With DFT-HSE06, we obtain for Fe substituting for Ru in Mo2RuAl5 (space group P4/mmm) (1 in 4) (remark: doubtful: the cells may be in different spin or electronic states, so their differences needn't come from the stated change) an electronic DOS in a window of about ±0.4 eV centered on the Fermi energy of 0.336 states/eV per atom.

Calculations on MnP-type tungsten monophosphide (space group Pnma) with r2SCAN+rVV10 yield an electronic DOS in a window of about ±0.4 eV centered on the Fermi energy of 0.417 states/eV per atom.

With DFT-r2SCAN, we obtain for RbKCaH4 (space group I4mm) an a-axis lattice constant of 4.443 Å and a lattice parameter c of 14.47 Å.

Calculations on the neutral As vacancy (4-fold site) in AgAs$_3$Ca$_2$Cu$_4$ (space group P-4m2) (30-atom host supercell) with DFT-PBEsol yield an electronic DOS in a window of about ±0.4 eV centered on the Fermi energy of 0.326 states/eV per atom.